1. GeH₄/β-Si₃N₄(0001) with 6.0 F nm⁻² and 6.0 NH nm⁻², 0.67 intact molecules per nm²: r2SCAN+rVV10 shortest nonbonded distance from adsorbate H to surface H 2.16 Å, largest change in Ge-H bond length on adsorption 0.006 Å